{"compound": "KTlSeS", "space_group": "Ima2", "system": "+1.5% uniaxial strain along [010]", "method": "GGA-PBEsol", "remark": "without LO-TO splitting", "maximum zone-center phonon frequency (no LO-TO splitting) [cm-1]": 268}
{"compound": "K₅AuO₂Se", "space_group": "P4/mmm, #123", "system": "at the lattice parameters of K₅AuO₂Te", "method": "GGA-PBEsol", "remark": "without LO-TO splitting", "maximum zone-center phonon frequency (no LO-TO splitting) [cm-1]": 586}
{"compound": "LaPtSi", "space_group": "I4₁md, #109", "system": "biaxially strained by -1.5% in the (001) plane, cell otherwise fixed", "method": "PET-OMat-S (machine-learned potential)", "remark": "without LO-TO splitting", "maximum zone-center phonon frequency (no LO-TO splitting) [cm-1]": 334}
{"compound": "NaSrAt₃", "space_group": "P6₃/mmc, #194", "system": "at 3 gigapascals", "method": "GAM", "remark": "without LO-TO splitting", "maximum zone-center phonon frequency (no LO-TO splitting) [cm-1]": 182}
{"compound": "LuCuO₂", "space_group": "R-3m, #166", "method": "BLYP", "remark": "without LO-TO splitting", "maximum zone-center phonon frequency (no LO-TO splitting) [cm-1]": 634}
{"compound": "CsOsF₆ (cesium hexafluoroosmate(V))", "space_group": "R-3m, #166", "system": "at the lattice parameters of FrOsF₆", "method": "GGA-PBEsol", "remark": "without LO-TO splitting", "maximum zone-center phonon frequency (no LO-TO splitting) [cm-1]": 661}
{"compound": "MgRhCu2", "space_group": "I4/mmm", "method": "HSE", "remark": "without LO-TO splitting", "maximum zone-center phonon frequency (no LO-TO splitting) [cm-1]": 288}
{"compound": "FeCoNi₂", "space_group": "P4/mmm, #123", "method": "r²SCAN", "remark": "without LO-TO splitting", "maximum zone-center phonon frequency (no LO-TO splitting) [cm-1]": 296}
{"compound": "AuBiOTe", "space_group": "Cmme, #67", "system": "at 1.5 gigapascals", "method": "HSE", "remark": "without LO-TO splitting", "maximum zone-center phonon frequency (no LO-TO splitting) [cm-1]": 384}
{"compound": "AgNa₂LaI₆", "space_group": "R3, #146", "method": "GGA-PBEsol", "remark": "without LO-TO splitting", "maximum zone-center phonon frequency (no LO-TO splitting) [cm-1]": 147}
{"compound": "LaAgSi", "space_group": "I4₁md, #109", "system": "(001) in-plane biaxial strain of -1.2%", "method": "PET-MAD-S 1.6 (machine-learned potential)", "remark": "without LO-TO splitting", "maximum zone-center phonon frequency (no LO-TO splitting) [cm-1]": 300}
{"compound": "LiBF₄ (lithium tetrafluoroborate)", "space_group": "Cmcm, #63", "method": "r²SCAN", "remark": "without LO-TO splitting", "maximum zone-center phonon frequency (no LO-TO splitting) [cm-1]": 1112}